Simulation summary

With r2SCAN+rVV10, we obtain for wurtzite CuI, 180° domain wall, (31-40) wall plane (kinked IDB*, kink spacing 3½ cells, migrating by kink motion) an average copper bond length within a domain of 2.589 angstrom, a mean bond length of Cu at the wall of 2.612 angstrom and a mean Cu bond length at the transition state for domain-wall motion of 2.607 angstrom. Calculations on wurtzite CuBr, 180° domain wall, (11-20) wall plane (armchair IDB, ε_11 = ε_22 = -3% (3 = polar axis)) with r2SCAN+rVV10 yield an average copper bond length within a domain of 2.416 angstrom and a mean bond length of Cu at the wall of 2.444 angstrom.